crystal & space group & theory & result \\
\hline
tetragonal Ti$_2$MnPtC & P4/mmm, #123 & r2SCAN & mean imaginary part of the interband dielectric function from 800 to 2500 nm 33 \\
tetragonal tantalum phosphide (TaP) & I4$_1$md, #109 & r2SCAN & L* 74; redness (a*) 0.00; CIELAB b* 1; CIELAB chroma 1 \\
monoclinic CuGaW$_2$O$_8$ & C2/c, #15 & r2SCAN shifted to the HSE06 gap & n(0) 2.68; optical permittivity ε$_{opt}$ 7.16; index of refraction n for 589 nm light 3.31; zero-frequency electronic birefringence Δn(0) 0.270; optical anisotropy Δn (589 nm) 0.363; optical absorption edge at 1 μm⁻¹ (direct transitions only) 1.91 eV \\
Li5TaO5 & C2/c & r2SCAN & compression modulus 82 GPa \\
Na3Ba(O2)4 & I4/mmm & r2SCAN & product of resistivity and electron mean free path along the least favourable axis 84.2 ×10⁻¹⁶ Ω m²; current spin polarization -100 % \\
cubic Be$_3$Mn$_4$Si$_3$O$_{12}$Te & P-43n, #218 & r2SCAN+U & density of states effective mass for electrons 0.42 m_e; conduction band effective density of states N$_c$ at room temperature 6.7e+18 cm⁻³; CB1–CB2 separation within the CBM spin channel 0.71 eV; m$_h$* 18 m_e; m$_{dh}$* 15 m_e; N$_v$ at room temperature 1.4e+21 cm⁻³ \\
trigonal Y$_2$PtAl$_6$ & P-3m1, #164 & r2SCAN & closest Pt–Al contact distance 2.56 angstrom; closest Y–Al contact distance 3.10 angstrom \\
orthorhombic dimolybdenum carbide & - & r2SCAN & product of resistivity and electron mean free path along the least favourable axis 14.0 ×10⁻¹⁶ Ω m² \\